DFT results

According to PET-OMat-S (machine-learned potential), Cr2Ga2Se3S3 [Cm] (remark: doubtful: it includes the strain energy of another functional's geometry) has an energy of mixing from CrGaSe3 and CrGaS3 in the Cmc21 structure of 8.740 meV/atom. According to optB88-vdW, Cr<sub>2</sub>Ga<sub>2</sub>SeS<sub>5</sub> [Cm] (remark: doubtful: it includes the strain energy of another functional's geometry) has an energy of mixing from CrGaSe3 and CrGaS3 in the Cmc21 structure of 6.155 meV/atom.